Simulation summary

- Ti2TaNbC4 (space group No. 25), C-site N (N_{C}) (site 4 of 4), 1 of 16 replaced: DFT-PBEsol density of states within about 0.4 eV of the Fermi level 0.296 states/eV per atom
- MgCd3S3Se (space group No. 156), (11-20) surface plane, d_slab = 8.3 Å: DFT-PBEsol ionization potential 6.10 eV
- γ-TaNO, Ta-site Pb (Pb_{Ta}) (next to 4 N and 2 O), 1 of 16 replaced: optPBE-vdW net spin moment of the cell 1.001 μB, largest spin moment on one atom 0.421 μB
- Cd5Hg2ZnS8 (space group No. 8), neutral Cd monovacancy (V_{Cd}) (site 3 of 5), cell size N_atoms = 48: DFT-r2SCAN (remark: doubtful: the moment doesn't fit the electron count, so bands are partly filled on this k-mesh) calculated widest gap near the Fermi level 1.189 eV, calculated gap between filled and empty levels 0.000 eV
- Sc2Cu4AlGa5 (space group No. 65): PET-OMat-S (machine-learned potential) energy of formation -0.27 eV per atom
- Zr3ZnIn2 (space group No. 123), neutral interstitial O (O_{i}), cell size N_atoms = 24: DFT-HSE06 density of states within about 0.4 eV of the Fermi level 0.493 states/eV per atom
- Ca3Au9Sn2 (space group No. 12): OFR2 (remark: doubtful: it includes the strain energy of another functional's geometry) energy of formation -0.49 eV per atom
- Fe2Te (space group No. 164), freestanding sheet, 2-layer-thick film: HSE12s calculated band gap 0.00 eV
- Pt3PdS8 (space group No. 166), freestanding sheet, 1L: rev-vdW-DF2 calculated band gap 1.24 eV
- ScPtGaAl, (110)-oriented film, ≈12-Å-thick layer with the outermost Sc substituted by Zr, indices in the ordered crystal's lattice basis: DFT-HSE06 density of states within about 0.2 eV of the Fermi level 0.445 states/eV per atom
- CoNiAs (space group No. 62), (010) surface plane, d_slab = 5.2 Å: DFT-r2SCAN work function 4.65 eV
- Li8Ba2Bi3Sb (space group Pm): DFT (LDA) (remark: doubtful: it includes the strain energy of another functional's geometry) energy of formation -0.79 eV per atom